Simulation summary

According to WC, L12 CrPt<sub>3</sub> (remark: doubtful: it includes the strain energy of another functional's geometry) has a formation enthalpy of -0.26 eV/atom.
According to r2SCAN, CsRbAgCuTe<sub>2</sub> [P3m1] ((1,1) superlattice) has a formation enthalpy of -0.72 eV/atom.
At the r2SCAN-L level, MnP-type zirconium monotelluride [Pnma] (remark: doubtful: it includes the strain energy of another functional's geometry) shows a formation enthalpy of -0.95 eV/atom.
At the RPA@r2SCAN level, BaLaNO [R3m] shows a formation enthalpy of -2.03 eV/atom.
At the PET-OMat-S (machine-learned potential) level, La<sub>2</sub>Au<sub>8</sub>InAg [P-4m2] ((1,1) superlattice) shows a formation enthalpy of -0.51 eV/atom.
At the LDA level, NbTiMoCo [P4mm] (remark: doubtful: it includes the strain energy of another functional's geometry) shows a formation enthalpy of -0.18 eV/atom.
At the optB88-vdW level, Nb<sub>2</sub>NiPtGe<sub>2</sub> [Pmc2<sub>1</sub>] ((1,1) superlattice) (remark: doubtful: it includes the strain energy of another functional's geometry) shows a formation enthalpy of -0.43 eV/atom.
At the rev-vdW-DF2 level, GaBiS [C2/m] shows a formation enthalpy of -0.40 eV/atom.
According to r2SCAN+D3(BJ), BaAt2 [P-3m1] has a formation enthalpy of -2.03 eV/atom.
At the r2SCAN level, Ti<sub>2</sub>CuAl<sub>3</sub> [P-6m2] shows a formation enthalpy of -0.39 eV/atom.
According to PET-MAD-S 1.6 (machine-learned potential), Mg<sub>2</sub>ScN [R-3m] has a formation enthalpy of -0.40 eV/atom.
At the r2SCAN level, MnFePt<sub>2</sub>Ni<sub>4</sub> [P-4m2] ((2,2) superlattice) shows a formation enthalpy of -0.26 eV/atom.
At the TM level, ordered PdAl<sub>0.5</sub>Ga<sub>0.5</sub> [P4/mmm] ((1,1) superlattice) shows a formation enthalpy of -0.73 eV/atom.
At the MS-PBEl level, VZnAlGa [I-4m2] ((3,3) superlattice) (remark: doubtful: it includes the strain energy of another functional's geometry) shows a formation enthalpy of -0.18 eV/atom.
According to HSE06+D3(BJ), ordered Hf<sub>0.25</sub>Zr<sub>0.25</sub>Ti<sub>0.5</sub>Se<sub>0.5</sub>Te<sub>1.5</sub> [Pm] ((1,1) superlattice) (remark: doubtful: it includes the strain energy of another functional's geometry) has a formation enthalpy of -0.99 eV/atom.
At the r2SCAN+D3(BJ) level, ordered Si<sub>0.5</sub>Ge<sub>0.5</sub>SSe [C2/m] ((1,1) superlattice) shows a formation enthalpy of -0.49 eV/atom.
At the MACE-MPA-0 (machine-learned potential) level, ordered PbHgS<sub>1.5</sub>Se<sub>0.5</sub> [R3m] shows a formation enthalpy of -0.25 eV/atom.
At the r2SCAN-L level, AgAuIn<sub>4</sub> [P4/nbm] ((1,1) superlattice) (remark: doubtful: it includes the strain energy of another functional's geometry) shows a formation enthalpy of -0.10 eV/atom.
At the PBEsol level, ordered Ba<sub>0.5</sub>Sr<sub>0.5</sub>CdBiH [P2<sub>1</sub>/m] ((2,2) superlattice) shows a formation enthalpy of -0.51 eV/atom.
At the PET-OMAD-S (machine-learned potential) level, Sc3Sb2Te [P-3m1] shows a formation enthalpy of -1.10 eV/atom.
According to HSE06, UAsSe [P4/nmm] (remark: doubtful: it includes the strain energy of another functional's geometry) has a formation enthalpy of -1.43 eV/atom.
According to PBEsol, ordered GeAs<sub>0.5</sub>P<sub>0.5</sub> [Aem2] ((4,4) superlattice) has a formation enthalpy of 0.00 eV/atom.
According to PBEsol+D3(BJ), BaInSnH [P3m1] (remark: doubtful: it includes the strain energy of another functional's geometry) has a formation enthalpy of -0.53 eV/atom.
At the PBEsol level, FeCoPt2 [Pmm2] shows a formation enthalpy of -0.14 eV/atom.
According to SOGGA, La<sub>2</sub>Pd<sub>2</sub>Ag [Cmmm] (remark: doubtful: it includes the strain energy of another functional's geometry) has a formation enthalpy of -0.57 eV/atom.
According to PET-OMat-S (machine-learned potential), ordered TaAs<sub>0.5</sub>P<sub>0.5</sub> [Pmm2] ((2,2) superlattice) has a formation enthalpy of -0.71 eV/atom.
At the HSE06 level, ordered Mg<sub>0.5</sub>Cd<sub>0.5</sub>Te [C2/m] (remark: doubtful: it includes the strain energy of another functional's geometry) shows a formation enthalpy of -0.66 eV/atom.
At the r2SCAN level, monoclinic Cu<sub>2</sub>SiS<sub>3</sub> (remark: doubtful: it includes the strain energy of another functional's geometry) shows a formation enthalpy of -0.56 eV/atom.
When CeS2 (phase not stated) is measured, the formation enthalpy is -153.9 kcal/mol (298 K). According to MS-PBEl, cerium disulfide [Fm-3m] has a formation enthalpy of -1.75 eV/atom.
According to r2SCAN, EuCuSeF [P4/nmm] (remark: doubtful: it includes the strain energy of another functional's geometry) has a formation enthalpy of -2.21 eV/atom.
At the AM05 level, BaSrZn2Si2 [P4mm] (remark: doubtful: it includes the strain energy of another functional's geometry) shows a formation enthalpy of -0.40 eV/atom.
As measured, VB (Cmcm) has a formation enthalpy of -138.49 kJ/mol (298 K). At the r2SCAN-L level, CrB-type vanadium monoboride [Cmcm] (remark: doubtful: it includes the strain energy of another functional's geometry) shows a formation enthalpy of -0.85 eV/atom.